Simulation summary

| crystal | space group | theory | E_f [eV per atom] |
|---|---|---|---|
| Ag2OsCl6 (silver osmium chloride) | R-3, No. 148 | r2SCAN+rVV10 | -0.68 |
| intermetallic BaAg2Al2 | I4/mmm, No. 139 | r2SCAN | -0.22 |
| Pd2CuAg6 | C2/m | r2SCAN | -0.01 |
| CoRuSb6 (cobalt ruthenium antimonide) | C2/m, No. 12 | r2SCAN | -0.14 |
| intermetallic TiRhPt | P63/mmc, No. 194 | r2SCAN | -0.86 |
| Sr6CdZr(BO3)6 | R-3, No. 148 | r2SCAN | -2.99 |
| intermetallic Sc5Ti | Cmmm, No. 65 | r2SCAN | 0.11 |
| intermetallic LaFe2Al | Pmma, No. 51 | r2SCAN | -0.17 |
| V2BC | Cmcm, No. 63 | r2SCAN | -0.72 |
| zinc chloroborate | R3c, No. 161 | r2SCAN | -2.36 |
| Na2RaSi2O6 | P21, No. 4 | r2SCAN | -2.83 |
| Na2SrNp2O7 (sodium strontium neptunium oxide) | I4/mmm, No. 139 | r2SCAN | -2.95 |
| Ag6OF4 | Cc, No. 9 | r2SCAN | -0.84 |
| NiV2Se4S2 | C2/m | r2SCAN+rVV10 | -0.68 |
| intermetallic V12Ga3Al | Pmmm, No. 47 | r2SCAN | -0.23 |
| HfTiNb4 | P-1 | r2SCAN | 0.06 |
| intermetallic Ca6Ni2In | Immm, No. 71 | r2SCAN | -0.17 |
| intermetallic La2YCoBi | P4/mmm, No. 123 | r2SCAN+rVV10 | -0.51 |
| intermetallic SrAuBi | P63/mmc, No. 194 | r2SCAN+rVV10 | -0.83 |
| BaCeZn2Si2 | P-3m1 | r2SCAN | -0.57 |
| Sc2SbP | P63/mmc | r2SCAN | -1.38 |
| Mg4Ag3Ge (magnesium silver germanide) | R-3m, No. 166 | r2SCAN | -0.17 |
| Rb4KHg3F12 (rubidium potassium mercury fluoride) | Im-3m, No. 229 | r2SCAN | -2.25 |
| intermetallic VFe5Rh6 | P2/m, No. 10 | r2SCAN | -0.24 |
| Zr9Co2P4 (zirconium cobalt phosphide) | P4/mbm, No. 127 | r2SCAN | -1.02 |
| intermetallic IrCuAu | P4/nmm, No. 129 | r2SCAN | 0.03 |
| VRuP (vanadium ruthenium phosphide) | P21/m, No. 11 | r2SCAN | -0.76 |
| K3Ho(PO4)2 | P21/m, No. 11 | r2SCAN | -2.84 |
| intermetallic YSc | Pnma, No. 62 | r2SCAN | 0.03 |
| SrCaSn2S4 (strontium calcium tin sulfide) | P2/m, No. 10 | r2SCAN+rVV10 | -1.40 |
| Ca2CuGe6 | Amm2 | r2SCAN | -0.28 |
| Li2PbUSe4 (lithium lead uranium selenide) | P2/m, No. 10 | r2SCAN | -1.29 |